{"formula": "hcp Ru", "sg": "P6₃/mmc", "case": "(101̄1)-oriented surface, 8.2 Å film", "xc": "HSE", "near-Fermi-level density of states (DOS, window half-width ≈ 0.2 eV) [states/eV per atom]": 0.871}
{"formula": "Rh₅Sn", "sg": "Cmmm", "xc": "HSE", "near-Fermi-level density of states (DOS, window half-width ≈ 0.2 eV) [states/eV per atom]": 0.752}
{"formula": "ZrTa₂Fe₃", "sg": "P4/mmm", "xc": "mTASK", "near-Fermi-level density of states (DOS, window half-width ≈ 0.2 eV) [states/eV per atom]": 0.580, "spin polarization ratio near the Fermi energy [%]": -4.54, "maximum local spin moment [μ_B]": 2.474}
{"formula": "MnFe2Ga", "sg": "Immm", "case": "(010) surface, 8.0 Å film", "xc": "LDA", "near-Fermi-level density of states (DOS, window half-width ≈ 0.2 eV) [states/eV per atom]": 1.225, "spin polarization ratio near the Fermi energy [%]": -15.40, "maximum local spin moment [μ_B]": 3.184}
{"formula": "BaRuIrGe₂", "sg": "I4̄m2", "xc": "GGA-PBEsol", "near-Fermi-level density of states (DOS, window half-width ≈ 0.2 eV) [states/eV per atom]": 0.382, "polycrystalline shear modulus in the Voigt-Reuss-Hill approximation [GPa]": 56.40, "modulus of elasticity (Hill average) [GPa]": 137.3, "C11 [GPa]": 185.7, "C12 [GPa]": 75.30, "C13 [GPa]": 47.51}
{"formula": "ZrTa₂C", "sg": "Cmmm", "xc": "r²SCAN", "near-Fermi-level density of states (DOS, window half-width ≈ 0.2 eV) [states/eV per atom]": 0.517, "Fermi-surface average of vF [10⁵ m/s]": 4.137}
{"formula": "NiAgCu5", "sg": "I4mm", "case": "(100) surface, 6.6 Å film", "xc": "GGA-PBEsol", "near-Fermi-level density of states (DOS, window half-width ≈ 0.2 eV) [states/eV per atom]": 0.535}
{"formula": "Ti₂CuH₂", "sg": "I4/mmm", "case": "(100)-oriented surface, 9.3 Å film", "xc": "r²SCAN+rVV10", "near-Fermi-level density of states (DOS, window half-width ≈ 0.2 eV) [states/eV per atom]": 0.601}